DFT results

Compound & Space group & System & Functional & Result \\
\hline
Hg3BeS4 & I-42m, #121 & - & r2SCAN, at 300 K with vibrations & V(300 K) from r2SCAN with phonon contributions 22.61 A^3/atom \\
TiMoN2 & Pmmn, #59 & - & r2SCAN & maximum zone-center phonon frequency without the nonanalytic correction 687 cm-1 \\
Ca2Ge3O8 & C2/m, #12 & - & r2SCAN & r2SCAN Boltzmann-transport lattice thermal conductivity κl along the best-conducting direction at 300 K 10.13 W/(m·K) \\
Ba2HfSnO6 & Fm-3m & (211) surface & r2SCAN & surface energy γ 1.52 J/m² \\
MgSb4Se7 & P-3m1 & (10-13) surface & r2SCAN+rVV10 & surface energy γ 0.43 J/m² \\
Mn7Si3O14 & P21, #4 & - & HSE06 & computed band-gap energy 2.20 eV \\
CsSbS2 & P21/c, #14 & - & r2SCAN, of the electrons alone, at long wavelengths & refractive index anisotropy (Δn) 0.427; optical index n 2.282 \\
YBiO3 & R3c, #161 & - & r2SCAN & magnetic moment per atom 0.00 Bohr magnetons per atom \\
In2GeTe & I-42d, #122 & - & PBEsol & magnetic moment per atom 0.00 Bohr magnetons per atom \\
zinc-blende BeS & - & carriers: holes, level: full, length: 16, thickness: 5, oxide: 1, gates: 2, supply: 0.7, off: -8 & DEVSIM, from full matrix elements in PBEsol, on HSE06's bands & PMOS drive current 730 μA/μm \\
LaSbO4 & Pbcn, #60 & - & r2SCAN & r2SCAN Boltzmann-transport lattice thermal conductivity κl along the best-conducting direction at 300 K 3.41 W/(m·K) \\
Ba3TaSb3O & Pnma, #62 & - & r2SCAN's bands fitted to HSE06's (with spin-orbit coupling) & Eg used (HSE06+SOC) 1.18 eV \\
SrW4O12 & Im-3m, #229 & - & r2SCAN & atomic volume 13.3 A^3/atom \\
Ba3Pt4In4 & Immm & - & anisotropic Eliashberg theory in PBEsol & Tc obtained by solving the anisotropic Eliashberg equations 0.0 K \\
Al10Si2O19 & Pm, #6 & - & r2SCAN+rVV10 & heat of formation -3.22 eV per atom \\
ZnTi3N2 & P63/mmc, #194 & - & r2SCAN & heat of formation -1.41 eV per atom \\